crystal & space group & theory & ratio of the density of states at the Fermi level to its mean on the emptier side & mean density of states on the emptier side [per eV per atom] \\
\hline
hexagonal Zr$_{2}$Ni$_{17}$ & P6$_{3}$/mmc, No. 194 & r2SCAN & 1.335 & 0.73 \\